Simulation summary

Ba2HfTe2Se2 [Pbam] by r2SCAN+rVV10 -> B0 41 GPa
TiW3N6 [P63/mcm] by DFT-r2SCAN -> average 400–700 nm optical absorption per particle volume for a small spherical nanoparticle in water 6.5 μm² per μm³
Al2GeO5 [Pnma] by DFT-r2SCAN -> modulus of rigidity (G) 83 GPa, Young's modulus 213 GPa
Zr6PtPb2 [P-62m] by DFT-r2SCAN -> average volume per atom 23 Å³ per atom
CuPd2Sn (2 1 2) surface [P4/mmm] by DFT-r2SCAN -> E_surf 1.1 J m-2
barium dimolybdate [Pa-3] by DFT-r2SCAN -> B0 26 GPa
AlBe2MgN3 [R3m] by DFT-HSE06 -> calculated min. direct gap 6.53 eV, density 3.38 g/cc, energy above the lowest-energy combination of other phases 81 meV atom⁻¹
ScSe6TlZr2 [R-3] by r2SCAN+rVV10 -> density 4.96 g/cc, energy above the lowest-energy combination of other phases 26 meV atom⁻¹, E_coh per atom 4.97 eV per atom
AlNOZn [Pca2_1], start: r²SCAN by G0W0@r2SCAN -> min. Eg^dir (G0W0, r2SCAN start) 4.38 eV, direct QP gap minus fundamental QP gap (G_0W_0 from r2SCAN) 0.00 eV
CrCsO8TiV2 [Cm] by r2SCAN+U (remark: the magnetic order is undecided) -> net spin moment 0.4 μ_B/atom
Cu2HgSSiTe3 [Cm] by r2SCAN+rVV10 -> κph,a (300 K, r2SCAN BTE) 1.47 W/m·K, phonon thermal conductivity along b at 300 K from r²SCAN Boltzmann transport calculations 1.37 W/m·K, κL,c(300 K) from DFT (r2SCAN) + phonon BTE 1.22 W/m·K, phonon mean free path at which the normalized cumulative κL reaches 0.5 (BTE with r2SCAN, T = 300 K) 27.5 nm, average lattice thermal conductivity κL at 300 K without isotope scattering (Boltzmann transport equation, r2SCAN) 1.30 W/m·K, four-phonon scattering fraction for heat-carrying modes at 300 K from the Boltzmann transport equation with r2SCAN 21.1 %
GaInS2Se3 [P1] by r2SCAN+rVV10 -> density 4.59 g/cc, E_coh per atom 3.31 eV per atom
scheelite-type barium tungstate by r2SCANh -> low-frequency dielectric constant 8; vs expt.: static permittivity = 8.2 (ceramic, microwave frequency, sintered)
BTa4Te4 [Pbam] by DFT-r2SCAN -> net transport spin polarization along the majority-spin direction 0.00 %, smallest principal plasma frequency 0.86 eV, maximum plasma frequency (r2SCAN) 2.46 eV, resistivity scaling figure of merit ρ0 × λ 49.7 10⁻¹⁶ Ω m², minimum ρλ over the transport axes 22.5 10⁻¹⁶ Ω m², highest ρλ among the transport axes 137.7 10⁻¹⁶ Ω m²
LiO6ScTi2 [R-3] by PBE0 -> calculated min. direct gap 6.12 eV, density 3.48 g/cc, energy above the lowest-energy combination of other phases 88 meV atom⁻¹
Ga6Rh (1 1 1) surface [Ccce] by DFT-r2SCAN -> vacuum work function 4.3 eV